Computed values

Compound; Space group; Theory; Result; lab value
orthorhombic Th3Hg2C; Cmmm; DFT (r2SCAN); "ρ_calc 12.17 g/cc; E_compound − E_competing phases -11 meV atom⁻¹; cohesive energy per atom 4.78 eV/atom; DOS at the Fermi level 0.58 per eV per atom"; -
trigonal BaGeTeO6; P312; DFT (r2SCAN); "ρ_calc 5.44 g/cc; E_compound − E_competing phases -55 meV atom⁻¹; cohesive energy per atom 4.76 eV/atom"; -
tetragonal Zr4CuAs; I422; DFT (r2SCAN); "ρ_calc 7.16 g/cc; E_compound − E_competing phases 0 meV atom⁻¹; cohesive energy per atom 5.53 eV/atom; DOS at the Fermi level 0.93 per eV per atom"; -
orthorhombic Sc2S3; Fddd; DFT (r2SCAN); "ρ_calc 2.89 g/cc; E_compound − E_competing phases -126 meV atom⁻¹; cohesive energy per atom 5.58 eV/atom"; density = 2.91 g/cm³, cohesive energy = 5.71 eV per atom (heats of formation)
YCo4B; P6/mmm; DFT (r2SCAN); "ρ_calc 7.55 g/cc; E_compound − E_competing phases 64 meV atom⁻¹; cohesive energy per atom 5.05 eV/atom"; -
Y2Sc3Rh2; C2/c; DFT (r2SCAN); "ρ_calc 5.34 g/cc; E_compound − E_competing phases 14 meV atom⁻¹; DOS at the Fermi level 1.04 per eV per atom"; -
cubic CuCo4InTe8; F-43m; DFT (r2SCAN); "ρ_calc 7.17 g/cc; E_compound − E_competing phases 73 meV atom⁻¹; cohesive energy per atom 3.24 eV/atom"; -
Tm2SnTe; I41/amd; r²SCAN+rVV10; "ρ_calc 8.56 g/cc; E_compound − E_competing phases -8 meV atom⁻¹; DOS at the Fermi level 0.14 per eV per atom"; -
zinc-blende AlP; F-43m; DFT (r2SCAN); "ρ_calc 2.34 g/cc; E_compound − E_competing phases -587 meV atom⁻¹; cohesive energy per atom 4.23 eV/atom"; density = 2.42 g/cm³ (zincblende, 298 K), cohesive energy = 4.26 eV per atom (bulk 3D crystal)
K2MgSnTe4; I-42m; r²SCAN+rVV10; "ρ_calc 4.50 g/cc; E_compound − E_competing phases -26 meV atom⁻¹; cohesive energy per atom 3.06 eV/atom"; -
cubic Sc2O; Fd-3m; DFT (r2SCAN); "ρ_calc 3.78 g/cc; E_compound − E_competing phases 83 meV atom⁻¹; cohesive energy per atom 5.69 eV/atom; DOS at the Fermi level 0.55 per eV per atom"; -
hexagonal ordered Ga0.5Al0.5Te; P-6m2; DFT (r2SCAN); "ρ_calc 4.53 g/cc; E_compound − E_competing phases 16 meV atom⁻¹; cohesive energy per atom 3.20 eV/atom"; -
hexagonal LaNi2Rh3; P6/mmm; DFT (r2SCAN); "ρ_calc 9.78 g/cc; E_compound − E_competing phases 6 meV atom⁻¹; cohesive energy per atom 5.29 eV/atom; DOS at the Fermi level 0.94 per eV per atom"; -
tetragonal ordered Cd0.5Zn0.5PbAs2; I-4; r²SCAN+rVV10; "ρ_calc 6.65 g/cc; E_compound − E_competing phases 104 meV atom⁻¹; cohesive energy per atom 2.74 eV/atom; DOS at the Fermi level 0.022 per eV per atom"; -
orthorhombic Os2Si3; Pbcn; DFT (r2SCAN); "ρ_calc 11.01 g/cc; E_compound − E_competing phases -11 meV atom⁻¹; cohesive energy per atom 6.50 eV/atom"; density = 11.15 g/cm³ (orthorhombic, X-ray density)
SrGe2; Pnma; DFT (r2SCAN); "ρ_calc 4.76 g/cc; E_compound − E_competing phases 16 meV atom⁻¹; cohesive energy per atom 3.74 eV/atom"; -